Task: estimate the optB88-vdW//rev-vdW-DF2 result for CH₂C(O)CHC(CH)O adsorbed on Ru(0001) with an O precoverage of 3.9 nm⁻² (slab cell with a surface area of 1.02 nm²) (remark: the same calculation in rev-vdW-DF2 missed its lab check on clean surfaces).
Answer: formation energy w.r.t. CH₄(g) + H₂O(g) + H₂(g) 5.50 eV and weakening of adsorption relative to the clean surface (positive if weaker) 0.77 eV